Simulation summary

compound, method, remark, n-SBH [eV], p-SBH [eV]
hexagonal NbSe2(0001) contact on SiO2(110) (I-42d), r2SCAN+rVV10 with HSE06 band edges, this method failed a lab check: a barrier's change between two metals on one substrate, 3.46, 4.37